DFT results

Crystal & Space group & Case & Functional & Remark & Total spin magnetic moment of the cell [μB] & Largest local spin magnetic moment μ$_{spin}$ [μB] \\
\hline
cubic InAl$_{3}$P$_{4}$ & P-43m & neutral P self-interstitial, calculated in a cell of 32 atoms & PBE & doubtful: the moment doesn't fit the electron count, so bands are partly filled on this k-mesh & 0.785 & 0.059 \\
monoclinic CdSbS$_{2}$Br & C2/m & Si-for-Sb substitution, x_Si = 25% & PBE+rVV10L & - & 1 & 0.240 \\
Hf2ZrS6 & P-3m1 & neutral Hf vacancy, 36-atom cell & PBE+D3(BJ) & doubtful: the moment doesn't fit the electron count, so bands are partly filled on this k-mesh & 1.75 & 0.174 \\
rhombohedral IrCdSr$_{3}$O$_{6}$ & R-3c & Fe-for-Ir substitution, substitution level 1/4 & HSE06 & - & 5 & 1.804 \\
orthorhombic potassium metaniobate & - & W-for-Nb substitution, -1% equibiaxial strain parallel to (100), W doping level 25% & r2SCAN & doubtful: the moment doesn't fit the electron count, so bands are partly filled on this k-mesh & 0.617 & 0.218 \\
Ba2GeSe2Te2 & P21/m & Bi substituting for Te (site 2 of 2), 1 in 8 & HSE06+D3(BJ) & - & 1 & 0.462 \\
monoclinic H$_{12}$CrN$_{4}$Cl$_{2}$I & C2/m & S-for-Cl substitution, substitution level 1/4 & PBE & - & 5 & 2.785 \\
In2Ga3Al3N8 & Pm & neutral In vacancy (site 1 of 2), 32-atom cell & PBEsol & doubtful: the moment doesn't fit the electron count, so bands are partly filled on this k-mesh & 2.596 & 0.451 \\